DFT results

HISS gives a (010)-oriented wolframite-type magnesium molybdate surface (5.7 Å thick film) an E_vac − E_VBM of 8.9 eV.